Calculated properties

Experimentally, unstrained BeO (bromellite, P63mc) has a highest zone-centre phonon of 1097 cm⁻¹ (Raman). According to r2SCAN, beta-beryllia (+1% biaxial strain in the (001) plane) (remark: without LO-TO splitting) has a top zone-centre optical mode of 991 cm^-1.

At the PBE level, GeSi₇ in #215 (+1% uniaxial strain along [111]) (remark: without LO-TO splitting) shows a top zone-centre optical mode of 489 cm^-1.